Task: estimate the PBEsol on HSE06 geometries result for a silicon–nitrogen defect pair (Si_{Y}–N_{O}) in cubic Y2O3 [#206] (charge +3, spin 1/2, on the Y site with 6 O at a mean 2.28 Å, about C1 symmetry, nucleus: Y with 6 O at 2.18 to 2.47 Å, 3.37 Å from the atom with the most spin) (remark: the isotropic part lacks core polarization).
Answer: isotropic hyperfine constant a of yttrium-89 -7.29 MHz and axial component b of the ⁸⁹Y hyperfine tensor (where A∥ = a + 2b) -1.06 MHz